crystal, symmetry, theory, energy of mixing from Al3GaO6 and Sc3GaO6 in the R3 structure [meV/atom]
GaAlSc₂O₆, "R3, No. 146", PBE, 19.61